cubic spinel V₂CdO₄ by r²SCAN+rVV10 (remark: not the ground state) => formation energy -2.28 eV/atom
monoclinic CaSr₂BaSe₄ in P2/m, monoclinic by GGA-PBEsol => formation energy -2.04 eV/atom
tetragonal Ba₄GeP in P4/mmm, tetragonal by OFR2 => formation energy -0.76 eV/atom
cubic MnMo₂W in F-43m, cubic by HSE => formation energy 0.58 eV/atom